Relaxed structures from a DFT study of interstitial N at the C core of the basal 90° Shockley partial in SiC (P63mc)

They can include metastable forms and reference structures, such as a clean host or a free molecule. Learned potentials proposed many of the starting structures, and made any amorphous part.

The defect in the dipole's cell (C448NSi448, net moment 1 μB), relaxed in r2SCAN:
897
Lattice="19.5304 -20.1947 -1.4829 17.7455 20.1947 1.5496 0 0 12.3107" pbc="T T T"
C 19.092 -17.971 -0.015
Si 20.889 -17.345 -0.009
C 20.977 -15.451 0.008
C 15.684 -15.425 -0.005
Si 17.457 -14.802 0.004
Si 22.77 -14.828 0.016
C 17.497 -12.909 0.02
C 22.811 -12.923 0.033
Si 15.735 -12.278 0.018
Si 21.039 -12.287 0.029
Si 26.388 -12.319 0.048
C 10.429 -10.411 0.024
C 15.737 -10.4 0.031
C 21.052 -10.393 0.042
Si 13.965 -9.783 0.029
Si 19.273 -9.762 0.04
C 8.65 -7.943 0.017
C 13.947 -7.907 0.04
Si 10.428 -7.36 0.031
Si 15.703 -7.265 0.047
C 10.43 -5.516 0.041
C 31.81 -5.321 0.033
Si 6.957 -4.811 0.01
Si 28.179 -4.578 0.037
C 7.064 -2.903 0.008
C 33.728 -2.814 0.008
C 28.168 -2.604 0.003
Si 5.361 -2.235 -0.044
Si 31.961 -2.152 -0.013
C 26.399 -10.401 0.053
Si 24.619 -9.75 0.051
C 19.253 -7.866 0.052
C 24.617 -7.833 0.063
C 29.972 -7.829 0.052
Si 21.025 -7.233 0.06
Si 26.4 -7.18 0.065
C 15.659 -5.384 0.062
C 20.974 -5.342 0.077
C 26.384 -5.259 0.078
Si 12.168 -4.84 0.057
Si 17.406 -4.733 0.07
Si 22.742 -4.695 0.087
C 12.148 -2.968 0.078
C 17.303 -2.842 0.086
C 22.627 -2.801 0.115
Si 10.4 -2.438 0.082
Si 15.517 -2.227 0.081
Si 20.802 -2.189 0.103
Si 26.226 -2.076 0.129
C 15.321 -0.34 0.088
C 20.584 -0.305 0.12
Si 13.524 0.275 0.094
Si 18.78 0.321 0.101
C 10.187 -0.581 0.205
Si 24.048 0.37 0.186
C 25.841 -0.221 0.296
C 8.8 -0.433 0.74
C 29.615 -0.196 1.307
C 2.925 -0.317 1.447
Si 4.757 0.298 1.424
Si 31.403 0.385 1.433
Si 18.235 -17.334 1.524
C 18.322 -15.443 1.541
Si 14.829 -14.777 1.536
Si 20.104 -14.813 1.548
C 4.44 -2.865 1.492
C 30.994 -2.762 1.538
Si 2.711 -2.211 1.485
Si 34.662 -2.187 1.54
Si 29.205 -2.053 1.504
C 34.869 -0.293 1.503
Si 36.67 0.332 1.522
C 4.927 2.182 1.468
C 31.579 2.274 1.506
Si 6.77 2.738 1.48
Si 33.352 2.881 1.524
Si 28.163 3.022 1.527
C 6.82 4.656 1.512
C 28.176 4.871 1.543
Si 8.626 5.275 1.547
Si 29.945 5.452 1.543
C 8.634 7.211 1.547
C 12.205 9.773 1.548
Si 10.428 10.433 1.542
C 15.799 12.308 1.536
C 21.106 12.293 1.548
Si 17.584 12.931 1.538
Si 12.24 12.971 1.531
C 17.643 14.824 1.523
C 22.925 14.787 1.541
Si 14.095 15.482 1.514
Si 19.434 15.453 1.525
C 19.551 17.35 1.504
Si 17.805 17.995 1.496
C 23.649 -15.473 1.552
C 14.855 -12.895 1.553
C 20.148 -12.914 1.564
C 25.485 -12.95 1.58
Si 13.09 -12.272 1.553
Si 18.381 -12.285 1.562
Si 23.71 -12.297 1.575
C 13.088 -10.406 1.566
C 18.389 -10.396 1.575
C 23.725 -10.392 1.586
Si 11.313 -9.804 1.566
Si 16.614 -9.768 1.573
Si 21.942 -9.757 1.584
Si 27.291 -9.752 1.594
C 11.305 -7.941 1.576
C 16.592 -7.879 1.587
C 21.93 -7.853 1.597
C 27.296 -7.823 1.601
Si 7.769 -7.339 1.553
Si 13.062 -7.307 1.582
Si 18.356 -7.246 1.594
Si 23.708 -7.212 1.604
Si 29.079 -7.175 1.59
C 7.787 -5.479 1.551
C 13.038 -5.44 1.598
C 18.303 -5.359 1.61
C 23.668 -5.313 1.621
C 29.091 -5.239 1.578
Si 9.562 -4.928 1.578
Si 14.773 -4.764 1.604
Si 20.061 -4.716 1.619
Si 30.922 -4.663 1.569
Si 25.447 -4.647 1.628
C 9.612 -3.112 1.597
C 14.696 -2.874 1.621
C 19.946 -2.824 1.639
Si 7.958 -2.384 1.607
Si 12.927 -2.284 1.621
Si 18.14 -2.205 1.632
C 12.749 -0.392 1.645
C 17.937 -0.32 1.643
Si 16.128 0.304 1.641
C 10.542 2.076 1.586
C 15.943 2.198 1.617
C 21.25 2.23 1.632
C 26.428 2.391 1.636
Si 12.323 2.779 1.599
Si 17.705 2.835 1.617
Si 22.987 2.878 1.637
C 12.245 4.675 1.578
C 17.617 4.725 1.597
C 22.921 4.763 1.607
Si 14.026 5.332 1.584
Si 19.381 5.366 1.599
Si 24.663 5.435 1.595
C 13.993 7.238 1.569
C 19.34 7.259 1.582
C 24.643 7.306 1.58
C 29.952 7.321 1.561
Si 12.203 7.859 1.56
Si 17.559 7.879 1.575
Si 22.87 7.899 1.581
Si 28.179 7.925 1.564
C 17.551 9.771 1.559
C 22.858 9.772 1.569
Si 15.776 10.405 1.552
Si 21.091 10.403 1.563
Si 26.398 10.387 1.571
Si 22.88 12.903 1.552
C 25.354 -2.747 1.664
Si 23.491 -2.157 1.66
C 23.222 -0.279 1.711
Si 10.978 0.191 1.654
Si 21.423 0.338 1.666
Si 26.622 0.546 1.878
C 8.632 -0.596 2.174
Si 28.828 0.549 2.81
Si 5.314 -2.255 3.036
C 10.004 -0.597 3.013
C 5.526 -0.355 2.977
C 32.229 -0.265 2.986
Si 2.051 0.32 2.991
Si 34.026 0.347 3.036
C 2.226 2.211 3.01
C 29.004 2.395 3.045
Si 4.039 2.825 3.012
Si 5.925 5.328 3.046
C 16.888 17.361 3.036
C 19.092 -17.972 3.063
Si 20.888 -17.347 3.07
C 20.976 -15.453 3.085
C 15.684 -15.426 3.072
Si 17.458 -14.803 3.081
Si 22.769 -14.827 3.093
C 17.497 -12.91 3.097
C 22.811 -12.922 3.11
Si 15.735 -12.278 3.095
Si 21.039 -12.287 3.107
Si 26.386 -12.319 3.125
C 10.428 -10.412 3.102
C 15.737 -10.399 3.109
C 21.052 -10.393 3.12
C 26.398 -10.401 3.13
Si 13.964 -9.782 3.109
Si 19.273 -9.762 3.117
Si 24.619 -9.75 3.129
C 8.65 -7.942 3.095
C 13.946 -7.905 3.122
C 19.253 -7.866 3.131
C 24.617 -7.833 3.14
C 29.972 -7.83 3.129
Si 10.422 -7.347 3.116
Si 15.702 -7.264 3.128
Si 21.025 -7.233 3.138
Si 26.4 -7.181 3.143
C 10.418 -5.494 3.132
C 15.655 -5.381 3.145
C 31.81 -5.321 3.11
Si 6.933 -4.845 3.087
Si 12.159 -4.832 3.135
Si 28.179 -4.578 3.115
C 6.998 -2.98 3.084
C 33.73 -2.814 3.084
C 28.168 -2.604 3.081
Si 10.375 -2.424 3.128
Si 31.962 -2.152 3.064
Si 7.328 0.212 3.149
C 7.642 2.091 3.059
C 34.197 2.238 3.061
Si 9.534 2.661 3.1
Si 30.762 2.943 3.051
C 9.519 4.605 3.093
C 14.935 4.704 3.129
C 20.277 4.738 3.143
C 25.544 4.835 3.135
C 30.808 4.816 3.078
Si 11.314 5.283 3.11
Si 16.709 5.35 3.132
Si 22.031 5.384 3.142
Si 27.299 5.469 3.092
C 11.307 7.209 3.098
C 16.671 7.249 3.115
C 21.997 7.271 3.123
C 27.294 7.33 3.101
Si 9.528 7.857 3.087
Si 14.883 7.868 3.108
Si 20.22 7.886 3.118
Si 25.52 7.918 3.115
C 9.535 9.782 3.08
C 14.881 9.768 3.093
C 20.209 9.771 3.103
C 25.512 9.78 3.111
Si 13.103 10.411 3.085
Si 18.438 10.404 3.096
Si 23.739 10.394 3.106
C 13.125 12.324 3.072
C 18.459 12.3 3.08
C 23.742 12.268 3.095
Si 14.918 12.941 3.071
Si 20.236 12.922 3.083
C 14.973 14.838 3.056
C 20.291 14.812 3.067
Si 22.073 15.431 3.07
Si 16.775 15.463 3.057
C 20.974 -5.341 3.155
C 26.385 -5.259 3.156
Si 17.402 -4.732 3.152
Si 22.742 -4.695 3.165
C 12.125 -2.959 3.152
C 17.293 -2.84 3.17
C 22.627 -2.801 3.194
Si 15.501 -2.226 3.171
Si 20.801 -2.188 3.182
Si 26.227 -2.076 3.206
C 15.281 -0.34 3.193
C 20.584 -0.304 3.2
Si 13.456 0.265 3.211
Si 18.779 0.321 3.183
C 13.246 2.159 3.154
C 18.609 2.214 3.161
C 23.867 2.261 3.183
Si 15.021 2.812 3.151
Si 20.359 2.852 3.165
Si 25.568 2.973 3.172
Si 24.049 0.37 3.264
C 25.842 -0.221 3.373
C 29.617 -0.196 4.385
C 2.869 -0.32 4.54
Si 4.665 0.293 4.535
Si 31.405 0.384 4.511
C 17.989 19.89 4.542
Si 18.236 -17.335 4.603
C 23.644 -15.467 4.633
C 18.323 -15.443 4.619
Si 14.829 -14.778 4.613
Si 20.104 -14.813 4.627
C 14.855 -12.895 4.631
C 20.148 -12.914 4.642
Si 13.089 -12.271 4.63
Si 18.381 -12.285 4.639
C 13.087 -10.405 4.644
Si 11.313 -9.802 4.643
Si 7.771 -7.338 4.631
C 7.783 -5.479 4.628
Si 30.922 -4.663 4.646
C 4.416 -2.875 4.579
C 30.995 -2.762 4.615
Si 7.825 -2.334 4.62
Si 2.69 -2.216 4.569
Si 34.662 -2.188 4.618
Si 29.206 -2.053 4.581
N 7.768 -0.571 4.611
C 34.868 -0.294 4.581
Si 36.668 0.331 4.6
C 4.901 2.184 4.557
C 31.581 2.273 4.583
Si 6.737 2.788 4.573
Si 33.354 2.88 4.601
Si 28.163 3.022 4.605
C 6.803 4.685 4.593
C 28.176 4.871 4.621
Si 8.619 5.273 4.625
Si 29.945 5.452 4.621
C 8.633 7.209 4.624
C 13.987 7.229 4.646
C 29.952 7.321 4.639
Si 12.199 7.854 4.637
Si 28.179 7.925 4.642
C 12.204 9.77 4.625
C 17.55 9.769 4.636
C 22.857 9.772 4.647
Si 10.428 10.432 4.619
Si 15.775 10.404 4.629
Si 21.089 10.4 4.64
Si 26.398 10.388 4.649
C 15.798 12.307 4.613
C 21.1 12.287 4.626
Si 17.583 12.93 4.615
Si 22.871 12.893 4.63
Si 12.24 12.97 4.608
C 17.641 14.823 4.599
C 22.907 14.769 4.617
Si 14.095 15.482 4.591
Si 19.431 15.452 4.601
C 19.546 17.349 4.577
Si 17.801 17.994 4.57
C 25.482 -12.941 4.661
Si 23.708 -12.293 4.653
C 18.389 -10.396 4.653
C 23.724 -10.389 4.664
Si 16.614 -9.768 4.651
Si 21.942 -9.755 4.662
Si 27.291 -9.751 4.672
C 11.304 -7.94 4.652
C 16.593 -7.879 4.665
C 21.93 -7.852 4.675
C 27.296 -7.822 4.678
Si 13.058 -7.3 4.662
Si 18.356 -7.245 4.671
Si 23.709 -7.212 4.681
Si 29.079 -7.175 4.667
C 13.026 -5.428 4.679
C 18.302 -5.358 4.688
C 23.669 -5.312 4.699
C 29.092 -5.239 4.656
Si 9.536 -4.867 4.66
Si 14.758 -4.756 4.684
Si 20.06 -4.716 4.697
Si 25.448 -4.647 4.705
C 9.54 -2.997 4.679
C 14.655 -2.863 4.702
C 19.943 -2.823 4.717
C 25.355 -2.747 4.742
Si 12.863 -2.269 4.704
Si 18.136 -2.203 4.711
Si 23.492 -2.157 4.737
C 12.495 -0.399 4.724
C 17.93 -0.318 4.722
Si 10.516 0.143 4.727
Si 16.115 0.304 4.723
Si 21.425 0.339 4.743
C 10.46 2.057 4.664
C 15.94 2.197 4.694
C 21.252 2.23 4.709
C 26.428 2.391 4.713
Si 12.28 2.739 4.677
Si 17.703 2.835 4.695
Si 22.988 2.879 4.715
C 12.223 4.65 4.656
C 17.615 4.724 4.675
C 22.922 4.763 4.684
Si 14.012 5.318 4.661
Si 19.379 5.365 4.677
Si 24.663 5.435 4.673
C 19.339 7.259 4.659
C 24.643 7.306 4.657
Si 17.558 7.877 4.652
Si 22.869 7.899 4.659
C 23.224 -0.279 4.788
Si 26.623 0.546 4.955
Si 28.829 0.548 5.887
Si 7.245 0.202 6.033
C 19.089 -17.972 6.145
C 15.684 -15.426 6.15
C 6.98 -2.981 6.139
Si 5.289 -2.255 6.125
Si 31.963 -2.152 6.142
C 5.446 -0.352 6.098
C 32.23 -0.265 6.064
Si 2.03 0.321 6.088
Si 34.027 0.347 6.115
C 7.617 2.089 6.093
C 2.217 2.212 6.095
C 34.197 2.237 6.139
C 29.004 2.395 6.123
Si 4.027 2.832 6.1
Si 30.763 2.943 6.129
Si 5.917 5.342 6.129
C 13.125 12.324 6.149
Si 14.917 12.941 6.149
C 14.972 14.838 6.133
C 20.283 14.808 6.146
Si 16.774 15.463 6.135
C 16.887 17.361 6.114
Si 20.885 -17.345 6.154
C 20.975 -15.451 6.166
Si 17.458 -14.803 6.159
Si 22.766 -14.823 6.174
C 17.497 -12.91 6.175
C 22.81 -12.919 6.189
Si 15.734 -12.278 6.173
Si 21.038 -12.286 6.185
Si 26.386 -12.314 6.204
C 10.428 -10.412 6.179
C 15.736 -10.399 6.186
C 21.051 -10.392 6.197
C 26.398 -10.398 6.209
Si 13.964 -9.78 6.185
Si 19.273 -9.762 6.195
Si 24.619 -9.749 6.206
C 8.649 -7.943 6.173
C 13.945 -7.903 6.197
C 19.254 -7.866 6.208
C 24.617 -7.833 6.218
C 29.972 -7.83 6.207
Si 10.418 -7.34 6.184
Si 15.7 -7.261 6.204
Si 21.025 -7.232 6.215
Si 26.4 -7.18 6.22
C 10.406 -5.483 6.195
C 15.651 -5.378 6.219
C 20.974 -5.341 6.232
C 26.385 -5.259 6.234
C 31.81 -5.321 6.188
Si 6.925 -4.847 6.156
Si 12.14 -4.813 6.216
Si 17.398 -4.729 6.227
Si 22.742 -4.694 6.243
Si 28.179 -4.578 6.192
C 12.074 -2.928 6.242
C 17.283 -2.837 6.243
C 33.73 -2.814 6.163
C 28.169 -2.604 6.158
Si 15.483 -2.221 6.24
C 15.231 -0.338 6.248
C 13.228 2.156 6.222
C 18.61 2.215 6.236
Si 9.509 2.658 6.189
Si 15.01 2.807 6.223
Si 20.36 2.852 6.242
Si 25.569 2.973 6.25
C 9.511 4.603 6.177
C 14.93 4.701 6.205
C 20.277 4.739 6.22
C 25.545 4.835 6.213
C 30.809 4.816 6.155
Si 11.309 5.279 6.189
Si 16.706 5.348 6.207
Si 22.031 5.384 6.219
Si 27.299 5.469 6.17
C 11.305 7.207 6.176
C 16.669 7.248 6.192
C 21.996 7.271 6.2
C 27.294 7.33 6.179
Si 9.527 7.857 6.164
Si 14.881 7.866 6.183
Si 20.22 7.885 6.195
Si 25.52 7.918 6.192
C 9.535 9.782 6.158
C 14.88 9.767 6.169
C 20.207 9.769 6.18
C 25.512 9.78 6.189
Si 13.103 10.411 6.162
Si 18.437 10.403 6.173
Si 23.739 10.393 6.184
C 18.455 12.299 6.157
C 23.742 12.268 6.172
Si 20.231 12.919 6.161
Si 22.062 15.423 6.151
C 22.628 -2.8 6.27
Si 10.304 -2.384 6.268
Si 20.802 -2.188 6.258
Si 26.228 -2.076 6.284
C 20.585 -0.304 6.276
Si 13.371 0.261 6.261
Si 18.781 0.322 6.256
Si 24.051 0.37 6.341
C 23.867 2.261 6.26
C 9.829 -0.558 6.497
C 25.844 -0.221 6.451
C 8.252 -0.556 7.313
C 29.616 -0.196 7.462
Si 7.878 -2.386 7.646
C 2.863 -0.317 7.636
Si 4.659 0.304 7.628
Si 31.405 0.385 7.588
C 4.9 2.194 7.639
Si 6.743 2.783 7.634
C 17.976 19.889 7.63
Si 18.234 -17.333 7.683
C 23.646 -15.464 7.713
C 18.322 -15.442 7.697
Si 14.829 -14.777 7.691
Si 20.103 -14.811 7.706
C 14.854 -12.895 7.708
C 20.148 -12.913 7.72
C 25.483 -12.941 7.738
Si 13.089 -12.271 7.707
Si 18.38 -12.284 7.717
Si 23.708 -12.293 7.732
C 13.086 -10.405 7.72
C 18.388 -10.396 7.73
C 23.724 -10.389 7.742
Si 11.312 -9.801 7.717
Si 16.614 -9.767 7.728
Si 21.942 -9.755 7.74
C 11.301 -7.936 7.723
C 16.593 -7.879 7.74
Si 7.767 -7.342 7.708
Si 13.057 -7.298 7.735
Si 18.356 -7.245 7.747
Si 29.079 -7.174 7.745
C 7.779 -5.487 7.701
C 13.024 -5.425 7.749
C 29.092 -5.239 7.734
Si 9.544 -4.907 7.746
Si 30.922 -4.663 7.724
C 4.413 -2.88 7.665
C 30.995 -2.762 7.693
Si 2.689 -2.215 7.655
Si 34.661 -2.188 7.699
Si 29.206 -2.053 7.659
C 34.866 -0.294 7.663
Si 36.665 0.331 7.687
C 31.58 2.273 7.661
Si 33.353 2.88 7.679
Si 28.163 3.022 7.683
C 6.804 4.685 7.665
C 12.232 4.664 7.734
C 28.176 4.87 7.698
Si 8.619 5.28 7.705
Si 14.017 5.325 7.738
Si 29.945 5.452 7.698
C 8.632 7.213 7.703
C 13.99 7.234 7.724
C 19.339 7.258 7.736
C 24.643 7.306 7.735
C 29.952 7.321 7.716
Si 12.201 7.857 7.714
Si 17.558 7.878 7.729
Si 22.869 7.899 7.736
Si 28.179 7.925 7.719
C 12.205 9.772 7.702
C 17.549 9.769 7.713
C 22.857 9.772 7.724
Si 10.428 10.433 7.696
Si 15.775 10.404 7.705
Si 21.088 10.399 7.718
Si 26.398 10.387 7.727
C 15.797 12.306 7.691
C 21.098 12.285 7.703
Si 17.581 12.929 7.693
Si 22.869 12.89 7.708
Si 12.24 12.97 7.686
C 17.638 14.822 7.678
C 22.901 14.765 7.696
Si 14.096 15.482 7.669
Si 19.428 15.45 7.682
C 19.539 17.348 7.664
Si 17.795 17.993 7.654
Si 27.291 -9.75 7.75
C 21.93 -7.852 7.752
C 27.296 -7.822 7.756
Si 23.709 -7.211 7.759
C 18.303 -5.358 7.762
C 23.669 -5.312 7.776
Si 14.758 -4.755 7.759
Si 20.06 -4.715 7.772
Si 25.448 -4.647 7.783
C 9.557 -3.076 7.79
C 14.658 -2.863 7.777
C 19.943 -2.822 7.791
C 25.355 -2.747 7.819
Si 12.87 -2.264 7.786
Si 18.136 -2.203 7.781
Si 23.493 -2.157 7.814
C 12.561 -0.384 7.842
C 17.926 -0.318 7.786
Si 16.108 0.305 7.778
Si 21.427 0.339 7.819
C 10.495 2.082 7.757
C 15.938 2.198 7.763
C 21.252 2.23 7.786
C 26.428 2.391 7.791
Si 12.296 2.76 7.756
Si 17.702 2.835 7.768
Si 22.988 2.879 7.792
C 17.615 4.724 7.751
C 22.922 4.763 7.762
Si 19.379 5.365 7.753
Si 24.663 5.435 7.75
C 23.225 -0.279 7.865
Si 10.675 0.183 7.939
Si 26.623 0.546 8.034
Si 7.476 0.221 8.924
Si 28.828 0.548 8.965
C 5.6 -0.352 9.095
C 32.228 -0.265 9.143
C 7.67 2.117 9.145
C 19.09 -17.969 9.222
Si 20.886 -17.342 9.23
C 15.684 -15.425 9.228
C 20.975 -15.449 9.244
Si 17.457 -14.802 9.237
Si 6.936 -4.841 9.23
C 7.013 -2.969 9.205
C 33.729 -2.814 9.242
C 28.168 -2.604 9.236
Si 5.33 -2.248 9.182
Si 31.961 -2.152 9.22
Si 2.04 0.323 9.175
Si 34.024 0.347 9.195
C 2.221 2.216 9.176
C 34.196 2.238 9.218
C 29.004 2.395 9.2
Si 4.034 2.836 9.178
Si 30.762 2.943 9.206
C 30.808 4.816 9.233
Si 5.92 5.341 9.205
Si 27.299 5.469 9.248
Si 9.529 7.861 9.242
C 9.536 9.784 9.236
C 14.881 9.769 9.246
Si 13.103 10.412 9.239
C 13.125 12.324 9.227
C 18.455 12.298 9.235
Si 14.917 12.941 9.227
Si 20.231 12.918 9.239
C 14.972 14.838 9.212
C 20.282 14.806 9.226
Si 22.062 15.421 9.231
Si 16.774 15.463 9.215
C 16.887 17.361 9.197
Si 22.768 -14.823 9.252
C 17.497 -12.909 9.253
C 22.811 -12.92 9.267
Si 15.734 -12.278 9.25
Si 21.038 -12.286 9.263
Si 26.387 -12.317 9.283
C 10.428 -10.411 9.255
C 15.736 -10.399 9.263
C 21.052 -10.392 9.275
C 26.398 -10.399 9.287
Si 13.964 -9.781 9.261
Si 19.273 -9.762 9.272
Si 24.619 -9.75 9.284
C 8.648 -7.942 9.252
C 13.946 -7.905 9.27
C 19.254 -7.866 9.285
C 24.617 -7.833 9.296
C 29.972 -7.829 9.285
Si 10.423 -7.353 9.266
Si 15.702 -7.263 9.279
Si 21.025 -7.233 9.293
Si 26.4 -7.18 9.298
C 10.418 -5.505 9.279
C 15.655 -5.38 9.293
C 20.974 -5.341 9.309
C 26.385 -5.259 9.311
C 31.81 -5.321 9.266
Si 12.149 -4.823 9.293
Si 17.402 -4.731 9.302
Si 22.742 -4.694 9.32
Si 28.179 -4.578 9.27
C 12.1 -2.94 9.322
C 17.294 -2.839 9.317
C 22.628 -2.8 9.347
Si 10.338 -2.404 9.344
Si 15.501 -2.223 9.312
Si 20.802 -2.188 9.334
C 15.283 -0.338 9.322
C 20.585 -0.304 9.349
Si 13.463 0.272 9.337
Si 18.781 0.322 9.326
C 13.253 2.166 9.299
C 18.609 2.214 9.311
C 23.867 2.261 9.338
Si 9.545 2.691 9.265
Si 15.025 2.816 9.299
Si 20.359 2.852 9.318
Si 25.568 2.973 9.327
C 9.525 4.624 9.257
C 14.938 4.708 9.282
C 20.277 4.739 9.297
C 25.544 4.835 9.291
Si 11.319 5.292 9.267
Si 16.711 5.352 9.285
Si 22.031 5.384 9.296
C 11.309 7.216 9.255
C 16.672 7.251 9.27
C 21.997 7.271 9.278
C 27.294 7.33 9.256
Si 14.884 7.87 9.261
Si 20.22 7.885 9.273
Si 25.52 7.918 9.27
C 20.207 9.769 9.259
C 25.512 9.78 9.267
Si 18.437 10.403 9.251
Si 23.738 10.391 9.262
C 23.74 12.265 9.25
Si 26.227 -2.076 9.362
Si 24.05 0.37 9.419
C 25.843 -0.221 9.529
C 9.93 -0.566 9.586
C 8.356 -0.541 10.295
C 29.615 -0.196 10.54
C 4.45 -2.864 10.738
Si 7.923 -2.36 10.715
Si 2.717 -2.212 10.728
Si 29.205 -2.053 10.737
C 2.934 -0.315 10.697
C 34.865 -0.293 10.741
Si 4.771 0.3 10.667
Si 31.403 0.385 10.667
C 4.931 2.191 10.703
C 31.579 2.274 10.739
Si 6.768 2.785 10.695
C 6.816 4.685 10.737
Si 14.095 15.482 10.747
C 19.545 17.348 10.748
Si 17.8 17.994 10.736
C 17.982 19.89 10.716
Si 18.233 -17.332 10.759
C 23.652 -15.471 10.786
C 18.321 -15.441 10.774
Si 14.829 -14.777 10.769
Si 20.103 -14.811 10.783
C 25.487 -12.951 10.817
C 14.855 -12.895 10.786
C 20.148 -12.913 10.798
Si 13.09 -12.272 10.785
Si 18.38 -12.284 10.795
Si 23.711 -12.297 10.81
C 13.089 -10.407 10.797
C 18.389 -10.396 10.808
C 23.725 -10.392 10.82
Si 11.315 -9.807 10.796
Si 16.614 -9.768 10.805
Si 21.942 -9.757 10.817
Si 27.291 -9.75 10.828
C 11.307 -7.947 10.802
C 16.592 -7.879 10.817
C 21.93 -7.853 10.83
C 27.296 -7.822 10.834
Si 7.768 -7.335 10.788
Si 13.062 -7.306 10.811
Si 18.356 -7.246 10.825
Si 23.708 -7.212 10.837
Si 29.079 -7.174 10.823
C 7.784 -5.472 10.783
C 13.036 -5.437 10.823
C 18.304 -5.359 10.839
C 29.091 -5.239 10.811
Si 9.554 -4.914 10.821
Si 14.769 -4.761 10.835
Si 20.062 -4.716 10.85
Si 30.922 -4.663 10.802
C 30.994 -2.762 10.771
Si 34.661 -2.187 10.776
Si 36.664 0.333 10.764
C 10.532 2.083 10.825
C 15.948 2.2 10.842
Si 12.32 2.772 10.832
Si 17.708 2.837 10.846
Si 33.352 2.881 10.757
Si 28.163 3.022 10.76
C 12.244 4.673 10.811
C 17.618 4.726 10.829
C 22.921 4.763 10.839
C 28.176 4.87 10.776
Si 8.627 5.286 10.783
Si 14.026 5.331 10.816
Si 19.382 5.366 10.831
Si 24.663 5.435 10.828
Si 29.945 5.452 10.776
C 8.635 7.217 10.781
C 13.993 7.238 10.802
C 19.341 7.26 10.815
C 24.643 7.305 10.812
C 29.952 7.321 10.793
Si 12.204 7.861 10.792
Si 17.559 7.88 10.807
Si 22.869 7.899 10.814
Si 28.178 7.925 10.796
C 12.206 9.775 10.78
C 17.55 9.771 10.792
C 22.857 9.772 10.803
Si 10.428 10.434 10.774
Si 15.775 10.405 10.784
Si 21.089 10.4 10.796
Si 26.397 10.388 10.805
C 15.798 12.307 10.769
C 21.1 12.287 10.781
Si 17.583 12.93 10.771
Si 22.872 12.893 10.785
Si 12.24 12.971 10.764
C 17.641 14.823 10.758
C 22.91 14.77 10.773
Si 19.431 15.451 10.762
C 23.668 -5.312 10.854
Si 25.448 -4.647 10.86
C 9.583 -3.084 10.861
C 14.686 -2.87 10.851
C 19.948 -2.824 10.869
C 25.354 -2.747 10.897
Si 12.912 -2.273 10.856
Si 18.143 -2.205 10.858
Si 23.491 -2.157 10.892
C 12.67 -0.386 10.893
C 17.945 -0.319 10.864
C 23.222 -0.279 10.943
Si 16.141 0.306 10.855
Si 21.423 0.338 10.897
C 21.25 2.23 10.864
C 26.428 2.391 10.869
Si 22.987 2.878 10.87
Si 10.841 0.181 10.964
Si 26.622 0.546 11.112
Si 7.571 0.251 11.928
Si 28.828 0.549 12.043
C 5.679 -0.345 12.184
C 32.227 -0.265 12.22
Si 2.063 0.323 12.231
C 7.688 2.13 12.221
C 2.231 2.215 12.246
Si 4.046 2.828 12.246
Si 34.023 0.348 12.271
C 34.195 2.238 12.295
C 29.004 2.395 12.278
Si 9.57 2.687 12.334
Si 30.762 2.943 12.284
C 9.535 4.623 12.33
C 30.808 4.817 12.31
Si 5.928 5.325 12.284
Si 11.325 5.296 12.343
Si 27.299 5.469 12.325
C 11.311 7.218 12.332
C 16.673 7.252 12.348
C 27.294 7.33 12.334
Si 9.53 7.861 12.321
Si 14.886 7.872 12.34
Si 25.52 7.918 12.348
C 9.536 9.784 12.314
C 14.882 9.771 12.325
C 20.209 9.771 12.337
C 25.511 9.779 12.344
Si 13.104 10.413 12.318
Si 18.438 10.405 12.329
Si 23.739 10.394 12.34
C 13.125 12.325 12.305
C 18.459 12.301 12.313
C 23.742 12.269 12.328
Si 14.918 12.941 12.305
Si 20.236 12.922 12.316
C 14.972 14.838 12.29
C 20.293 14.812 12.303
Si 22.077 15.432 12.307
Si 16.774 15.463 12.292
C 16.886 17.361 12.274
C 13.266 2.168 12.378
C 18.608 2.214 12.392
C 23.866 2.261 12.416
Si 15.034 2.819 12.379
Si 20.359 2.852 12.398
Si 25.568 2.973 12.405
C 14.942 4.711 12.36
C 20.277 4.739 12.375
C 25.544 4.835 12.368
Si 16.714 5.354 12.363
Si 22.031 5.384 12.375
C 21.997 7.271 12.356
Si 20.221 7.886 12.352
C 17.996 19.891 13.78
